DFT results

With HSE06 on r2SCAN geometries, we obtain for an In atom (neighbours O at 2.01, 2.11, 2.17, 2.19 and 2.20 Å; nearest metal In at 3.13 Å; 2.55 Å from the defect) at interstitial H (charge +1; as a hydroxyl; nearest metals In at 2.5 Å, Zn at 2.6 Å, In at 2.6 Å, Zn at 2.7 Å and Ga at 2.9 Å) in amorphous InGaZnO4 of low density (5.53 g/cm³) (remark: such values missed their lab check, which had only other elements; a learned potential made the glass; includes a lasting rearrangement of the glass; the sign means little, as η is near 1) a ¹¹⁵In NMR quadrupolar coupling parameter C_Q of -346 MHz and an asymmetry ηQ of the quadrupole coupling tensor of 0.92.